## Pd$_2$Si in P$\bar{6}$2m, La impurity, chemical-potential range limited by precipitation of the pure elements or by vacancies forming spontaneously, without other compounds as competing phases
PBEsol on r2SCAN geometries results
remark: the same calculation in r2SCAN missed its lab check; this route is in doubt
Q (V_Pd mechanism, equilibrium, Pd-rich, from the most stable site): 4.22 eV
activation energy for Pd-vacancy-mediated diffusion at equilibrium under Si-rich conditions, referenced to the most stable site: 1.46 eV